DFT results

According to SevenNet-0+D3(BJ) (machine-learned potential), rhombohedral Mg₃Zn₄S₅Se₂ (space group R3m) has a G_VRH of 22.29 GPa, a Young's modulus (Voigt–Reuss–Hill average) of 59.93 GPa, a stiffness matrix element C11 of 95.97 GPa, a stiffness matrix element C12 of 52.07 GPa, a stiffness matrix element C13 of 42.31 GPa and a stiffness matrix element C33 of 111.6 GPa.
According to GGA-PBEsol, triclinic CaMgTl₂Br₅Cl (space group P1) has a G_VRH of 7.40 GPa, a Young's modulus (Voigt–Reuss–Hill average) of 19.81 GPa, a highest phonon frequency at q = 0 for the cell used in the calculation of 271.6 cm⁻¹, an energy relative to the composition-weighted average of CaMgTl₂Cl₆ and CaMgTl₂Br₆ in their R3̄ forms of 0.067 meV atom⁻¹, a VRH Poisson's ratio of 0.338 and a polycrystalline longitudinal elastic wave velocity v_l of 2.460 km/s.
At the MACE-MPA-0 (machine-learned potential) level, NaSr2InI5Br (space group P1) shows a G_VRH of 4.77 GPa, a Young's modulus (Voigt–Reuss–Hill average) of 12.89 GPa, a highest phonon frequency at q = 0 for the cell used in the calculation of 131.1 cm⁻¹, an energy relative to the composition-weighted average of NaSr₂InBr₆ and NaSr₂InI₆ in their R3 forms of 1.968 meV atom⁻¹, a VRH Poisson's ratio of 0.352 and a polycrystalline longitudinal elastic wave velocity v_l of 2.349 km/s.
According to MACE-MPA-0+D3(BJ) (machine-learned potential), orthorhombic ordered Cs₀.₅Rb₀.₅K₀.₂₅Na₀.₇₅S (space group Fmm2) has a G_VRH of 5.14 GPa, a Young's modulus (Voigt–Reuss–Hill average) of 14.27 GPa, a highest phonon frequency at q = 0 for the cell used in the calculation of 218.9 cm⁻¹, an energy relative to the composition-weighted average of CsRbNa₂S₂ and CsRbK₂S₂ in their P4mm forms of 10.34 meV atom⁻¹, a VRH Poisson's ratio of 0.387 and a polycrystalline longitudinal elastic wave velocity v_l of 2.985 km/s.